Simulation summary

monoclinic ZrO2, nearest-neighbor H_{i}–Si_{Zr} pair, charge 0, spin 1/2, about C1 symmetry, nucleus: O with 1 Si at 1.63 Å and 2 Zr at 2.13 to 2.24 Å, 1.63 Å from the atom with the most spin | hybrid DFT (HSE06) (remark: this charge is never the stable one) | p-orbital spin population in the atom's PAW sphere 0.037 electrons
HfZrO4 [No. 7], Rh_{Hf}, polar orthorhombic phase, Hf and Zr in alternate (001) planes, charge 0, spin 1/2, about C1 symmetry, nucleus: O with 1 Rh at 1.98 Å, 1 Zr at 2.21 Å and 1 Hf at 2.22 Å, 1.98 Å from the atom with the most spin | hybrid DFT (HSE06) | p-orbital spin population in the atom's PAW sphere 0.077 electrons
h-BN [No. 194], nearest-neighbor Si_{B}–Al_{B} pair, at the measured lattice, charge 0, spin 1/2, about C1 symmetry, nucleus: N with 2 B at 1.42 to 1.44 Å and 1 Si at 1.70 Å, 1.7 Å from the atom with the most spin | hybrid DFT (HSE06) | p-orbital spin population in the atom's PAW sphere 0.032 electrons
GaN, nearest-neighbor Be_{Ga}–As_{N} pair, charge 0, spin 1/2, about Cs symmetry, nucleus: N with 1 Be at 1.73 Å and 3 Ga at 1.95 to 1.97 Å, 2.99 Å from the atom with the most spin, mean of 2 alike | hybrid DFT (HSE06) | p-orbital spin population in the atom's PAW sphere 0.050 electrons